## Cd2ZnTe3 in Imm2
PBEsol results
longest center-to-vertex distance in the Zn coordination polyhedron: 2.660 angstrom

## CdMg2ZnO4 in Amm2, +2.4% biaxial strain in the (001) plane
PBEsol results
longest center-to-vertex distance in the Zn coordination polyhedron: 2.054 angstrom
relative change in the (001) interplanar spacing: -2.438 %

## MgZn2O3 in Cmc21, -3% (001) biaxial strain
PBEsol results
longest center-to-vertex distance in the Zn coordination polyhedron: 1.964 angstrom
relative change in the (001) interplanar spacing: 3.014 %

## GdPt2AgZn2 in Imm2
PBE results
longest center-to-vertex distance in the Zn coordination polyhedron: 3.245 angstrom

## MgZn3O4 in Pmm2, uniaxially strained by +0.8% along [100]
PBE results
longest center-to-vertex distance in the Zn coordination polyhedron: 2.010 angstrom
strain averaged over the two transverse directions: -0.284 %

## Cd5ZnSSe5 in Pm, uniaxially strained by +1.2% along [010]
PBE results
longest center-to-vertex distance in the Zn coordination polyhedron: 2.532 angstrom
strain averaged over the two transverse directions: -0.399 %

## HgZnSeTe in P2, +3% (001) biaxial strain
PBEsol results
longest center-to-vertex distance in the Zn coordination polyhedron: 2.821 angstrom
relative change in the (001) interplanar spacing: -3.000 %

## Cd5ZnS5Se in P2, uniaxially strained by -3% along [001]
r²SCAN results
longest center-to-vertex distance in the Zn coordination polyhedron: 2.361 angstrom
strain averaged over the two transverse directions: 1.252 %